GeRuY (space group Pnma); DFT (r2SCAN); energy of formation -0.76 eV/atom
half-Heusler LuPdSb; DFT (r2SCAN); energy of formation -1.17 eV/atom
FLi13O16Ta4 (space group I4/m); r2SCAN+rVV10; energy of formation -2.75 eV/atom
BaAcAl6 (space group P4/nmm); DFT (r2SCAN); energy of formation -0.31 eV/atom
Ac2GaRu (space group Pmmn); r2SCAN+rVV10; energy of formation -0.38 eV/atom
LaPdSb2 (space group P4/nmm); DFT (r2SCAN); energy of formation -0.98 eV/atom
AgZn2GaSe4 (space group I-42m); r2SCAN+rVV10; energy of formation -0.66 eV/atom
LaNi2 (space group P6/mmm); DFT (r2SCAN); energy of formation -0.26 eV/atom; vs measured: LaNi2 (phase not stated): formation enthalpy = -59.9 kJ/mol
WOs3B4 (space group Fmm2); DFT (r2SCAN); energy of formation -0.23 eV/atom
Br6Tl2Zr (space group P4/mnc); r2SCAN+rVV10; energy of formation -1.36 eV/atom
AcPtSi (space group P63/mmc); DFT (r2SCAN); energy of formation -1.17 eV/atom
O3Rb2Zn2 (space group P2_1/c); DFT (r2SCAN); energy of formation -1.46 eV/atom
Al2BRu2Sm (space group P4/mmm); DFT (r2SCAN); energy of formation -0.70 eV/atom
BaPd2Sb2 (space group I4/mmm); r2SCAN+rVV10; energy of formation -0.86 eV/atom
Al4U (space group I4/mmm); DFT (r2SCAN); energy of formation -0.14 eV/atom; vs measured: Al4U (Imma): formation enthalpy = -31 kcal/mol (298 K)
BrPb (space group I4/mmm); r2SCAN+rVV10; energy of formation -0.51 eV/atom
KP5W4 (space group P6_3/mmc), spin-restricted; DFT (PBE); energy of formation -0.40 eV/atom
N3WY (space group Cc); DFT (r2SCAN); energy of formation -1.18 eV/atom
beta-AgI (space group P6_3mc); r2SCAN+rVV10; energy of formation -0.25 eV/atom; vs measured: formation enthalpy = -62 kJ/mol (hexagonal, 298 K)
Cl2F8Ra5 (space group I4/mmm); DFT (r2SCAN); energy of formation -3.87 eV/atom
B2Ir3Pr (space group P6/mmm); DFT (r2SCAN); energy of formation -0.69 eV/atom
B6Ti2W (space group C2/m); DFT (r2SCAN); energy of formation -0.82 eV/atom
CdO4Rb2Si (space group C222_1); DFT (r2SCAN); energy of formation -2.20 eV/atom
Cu2ZnSc2S5 (space group R3m); DFT (r2SCAN); energy of formation -1.38 eV/atom